Computed values

We ran DFT-PBEsol on CTi₂ in P-3m1, No. 164 and found that its D(E) averaged from about 0.2 eV below to about 0.2 eV above E_F is 0.758 states/eV per atom and its avg. Fermi velocity v_F is 2.465 10⁵ m/s.